Zr3RuO, (110) film, film thickness ~9 Å, plane indexed on the ordered lattice, Hf replacing the outermost Zr atoms / DFT (LDA) / work function Φ 3.10 eV
CoCuSn6 (space group R-3), (10-10) surface, 8.8 Å film / BEEF-vdW / work function Φ 4.31 eV
Ta3Mo2(110) surface (space group I4/mmm, no. 139), t_film = 4.5 Å / DFT (PBEsol) / work function Φ 4.62 eV
NbIr8(110) surface (space group I4/mmm, no. 139), t_film = 5.8 Å / DFT (r2SCAN) / work function Φ 5.09 eV
ScZrTiAl(100) surface (space group P4/nmm, no. 129), t_film = 4.2 Å / DFT (r2SCAN) / work function Φ 3.26 eV
Fe7GaAl4(10-10) surface (space group P-3m1, no. 164), t_film = 7.0 Å / DFT (LDA) (remark: doubtful: the cells may differ in a second way, such as a distortion that only some of them made, so their differences needn't come from the stated change) / work function Φ 4.39 eV
MoSi2(001) surface (space group Pnma, no. 62), t_film = 16.7 Å / DFT (LDA) / work function Φ 4.02 eV; vs lab value: MoSi2 (I4/mmm): work function 4.5 eV
ScRuNiZn(110) surface (space group F-43m, no. 216), t_film = 4.3 Å / DFT (r2SCAN) / work function Φ 3.46 eV
Co2CuAl3(101) surface (space group P4/mmm, no. 123), t_film = 8.1 Å / DFT (r2SCAN) (remark: doubtful: the cells may be in different spin or electronic states, so their differences needn't come from the stated change) / work function Φ 4.30 eV
Ge3C2(110) surface (space group Imm2, no. 44), t_film = 4.9 Å / DFT (r2SCAN) (remark: doubtful) / work function Φ 5.11 eV
Sr2AuN(11-20) surface (space group R-3m, no. 166), t_film = 5.7 Å / vdW-DF2 / work function Φ 3.27 eV
TiZnGa(11-20) surface (space group P-6m2, no. 187), t_film = 4.2 Å / hybrid DFT (HSE06) / work function Φ 4.72 eV
Sr2FeO3Br (space group P4/nmm), sheet, 1 layer / r2SCAN+D3(BJ) (remark: doubtful) / work function Φ 4.96 eV
Cr2GaC(11-20) surface (space group R-3m, no. 166), t_film = 7.1 Å / hybrid DFT (HSE06) (remark: doubtful) / work function Φ 4.10 eV
ZrRhCuIn (space group F-43m), (110) surface, 11.3 Å film / hybrid DFT (HSE06) / work function Φ 3.99 eV
TiMo(100) surface (space group Pmmn, no. 59), t_film = 6.6 Å / hybrid DFT (HSE06) / work function Φ 4.70 eV
MnSn2O2Cl2, S substituting for Cl (S_{Cl}) in a sheet, substituted fraction x = 1/10 / DFT (PBEsol) (remark: not the ground state; doubtful) / work function Φ 4.44 eV
MgAuIn, (110) film, approximately 9 Å thick, with Hg on the outermost Au sites / DFT (PBEsol) / work function Φ 4.16 eV
YPd2Si2 (space group I4/mmm), (100) surface, 12.3 Å film / MS-PBEl / work function Φ 4.22 eV
LaNi2SbN (space group Cmcm), (100) surface, 5.6 Å film / BLYP / work function Φ 3.42 eV
MoNi2Al (space group P4/mmm), (110) surface, 5.7 Å film / WC / work function Φ 4.30 eV
Mg4GaSn(101) surface (space group P4/mmm, no. 123), t_film = 3.8 Å / HISS / work function Φ 3.77 eV
Ni2InSn2 (space group Pmmn), (100) surface, 8.8 Å film / hybrid DFT (HSE06) / work function Φ 4.43 eV
Sr2Pt2InSn3(010) surface (space group Cm, no. 8), t_film = 11.1 Å / r2SCAN+SOC / work function Φ 3.86 eV
GaAl5 (space group P-6m2), (11-20) surface, 4.3 Å film / DFT (PBEsol) (remark: doubtful) / work function Φ 4.22 eV
La2Zn6Ge3(10-10) surface (space group P-62m, no. 189), t_film = 19.7 Å / DFT (r2SCAN) / work function Φ 3.18 eV
Ca2Ni(001) surface (space group Cmcm, no. 63), t_film = 7.9 Å / HISS / work function Φ 2.63 eV
MoAl2(001) surface (space group Cmcm, no. 63), t_film = 7.3 Å / DFT (r2SCAN) / work function Φ 4.28 eV
BaCaSb (space group P4/nmm), (001) surface, 17.6 Å film / hybrid DFT (HSE06) / work function Φ 2.21 eV
Sn4SbAs2(101) surface (space group I-42m, no. 121), t_film = 10.5 Å / hybrid DFT (HSE06) / work function Φ 4.42 eV
FePd3(11-20) surface (space group R-3m, no. 166), t_film = 5.4 Å / DFT (r2SCAN) / work function Φ 4.69 eV
TiNb2Ru3(10-10) surface (space group P-3m1, no. 164), t_film = 11.4 Å / DFT (r2SCAN) / work function Φ 3.88 eV